- Zr2IrSi2 (Immm): DFT (r2SCAN) Vzz at the Ir nucleus 10.0 ×10²¹ V/m², asymmetry parameter of the electric field gradient at Ir 0.09
- Al0.25Ga0.75N/In0.375Al0.625N on ZnO(0001): HSE06 with spin–orbit coupling (remark: the electron barrier from the first layer into the second missed its lab check) calculated energy gap of the second layer 2.892 eV